Al₅C₃N (space group P6₃mc) / HSE06 / magnetic moment 0.00 μB per atom